Ga3AlBSb5 in R3m by HSE06 → calculated band gap 0.00 eV
Cd4Te3S in Amm2 by M08-SO → calculated band gap 2.67 eV
PbAl2S4 in I422 by r2SCAN → calculated band gap 2.62 eV
BaAg2GeSSe3 in P1 by evGW0@r²SCAN → calculated band gap 1.37 eV
Pt2ZnSi2 in P-3m1, at 8 GPa by r²SCAN+SOC → calculated band gap 0.00 eV
C14H18Ag2Cl4N2 in C2/m by HSE06+D3 → calculated band gap 1.56 eV
Pb4STe3 in R-3m by HSE06 → calculated band gap 1.04 eV
TiPt3Li2 in Cmmm by HSE06 → calculated band gap 0.00 eV
La3CdO4 in R-3m, on the lattice of Cm3CdO4 by HSE06 → calculated band gap 0.00 eV
POBr3 in Aem2 by HSE06+D3 → calculated band gap 4.64 eV
Cd3Zn3Se5Te in P3m1, +0.8% biaxial strain in the (0001) plane by HSE06 → calculated band gap 1.37 eV
C4H16Cl4FeN2 in P21/c, at 1.5 GPa by HSE06+D3(BJ) → calculated band gap 3.64 eV